## α-cristobalite SiO2(101) with 4.9 single silanols per nm², reaction O-SiMe3* + ZrCp(NMe2)3 → O-Zr(C5H5)(NMe2)2* + SiMe3(NMe2) (inhibitor's displacement; following O-H* + SiMe3(NMe2) → O-SiMe3* + HNMe2; the grafted Si is bonded to one O of the surface), 1.63 nm² cell
r2SCAN+rVV10 results
length of the new Zr-O bond in the product: 1.99 Å

## hydroxylated (001) surface of monoclinic ZrO2, bearing 7.5 bridging OH groups per square nanometre, reaction O-H* + ZrCp(NMe2)3 → O-Zr(C5H5)(NMe2)2* + HNMe2 (first ligand exchange), 1.07 nm² cell
r2SCAN+rVV10 results
length of the new Zr-O bond in the product: 2.15 Å